| formula | symmetry | method | remark | ΔEf [eV per atom] |
|---|---|---|---|---|
| Mg₂Sb₂O₇ | C2/m | PBEsol+D3(BJ) | doubtful: it includes the strain energy of another functional's geometry | -1.9 |
| AgAlSTe | I2₁2₁2₁ | DFT (PBEsol) | - | -0.5 |
| Au₂ZnSnTe₄ | I4̄2m | PET-OMat-S (machine-learned potential) | - | -0.2 |
| CdHg₂S₃ | Cc | AM05 | doubtful: it includes the strain energy of another functional's geometry | -0.3 |
| Pb2CdTeO6 | Fm-3m | DFT (PBEsol) | - | -1.1 |
| ordered In₀.₅Ga₀.₃₇₅Al₀.₁₂₅P | P4̄m2 | PET-OMat-S (machine-learned potential) | - | -0.3 |
| Nb₂W₂CN₃ | Pm | DFT-LDA | doubtful: it includes the strain energy of another functional's geometry | -1.0 |
| ordered PbHg₂Se₁.₅S₁.₅ | P1 | DFT (PBEsol) | doubtful: it relaxed to a cell whose proportions differ from the given one's by over 8% | -0.2 |
| BSi₂As | I4̄2d | DFT-LDA | doubtful: it includes the strain energy of another functional's geometry | -0.1 |
| La₂LuSnN | P4/mmm | HSE06 hybrid DFT | doubtful: it includes the strain energy of another functional's geometry | -1.0 |
| Ba₂ScFeO₆ | Fm3̄m | LAK | not the ground state | -2.8 |
| In₂MnMgF₆ | Fm3̄m | rev-vdW-DF2 | doubtful: it includes the strain energy of another functional's geometry | -2.5 |
| RbZnI₃ | Cmc2₁ | SevenNet-l3i5 (machine-learned potential) | - | -1.1 |
| YGa2AlN4 | Pmm2 | rVV10 | doubtful: it includes the strain energy of another functional's geometry | -0.9 |
| Hf₂ZrSe₅Te | Cm | r²SCAN+rVV10 | doubtful: it includes the strain energy of another functional's geometry | -1.5 |
| Zr₅Zn | P4/mmm | HSE06 hybrid DFT | - | 0.0 |